DFT results

NbWCN (Fdd2, orthorhombic); LDA; formation energy: -0.79 eV/atom
Mo2Al (Fm-3m, cubic); PET-OMat-S (machine-learned potential); formation energy: 0.84 eV/atom
In4B3P7 (Cm, monoclinic); PBEsol+D3(BJ) (remark: doubtful: it includes the strain energy of another functional's geometry); formation energy: -0.01 eV/atom
CuInSSe (Pmm2); r2SCAN; formation energy: -0.60 eV/atom